SnPb2S3 [#139]; SCAN; volume: 25.7 Å³/atom
Cd2Hg2S3Se [#156]; Stillinger-Weber (force field); shear modulus (Hill average): 29.80 GPa; Young's modulus (Hill average): 76.77 GPa; elastic constant C11: 102.7 GPa; elastic constant C12: 40.60 GPa; elastic constant C13: 37.25 GPa; elastic constant C33: 107.7 GPa
LiLa3MnO7 [P21/m]; PBE+U; lattice constant a: 5.557 Å; lattice constant b: 5.434 Å; lattice constant c: 10.51 Å; β of the conventional cell: 105.3 °
Li4SrCS [#187]; PBE+D3(BJ) (remark: doubtful: it includes the strain energy of another functional's geometry); formation energy: -0.22 eV/atom